Simulation summary

- SnPd8Pt2 (space group No. 2), Sn_Pt×, calculated in a cell of 33 atoms: SOGGA11 electronic density of states near the Fermi level (within about 0.4 eV) 1.028 states/eV per atom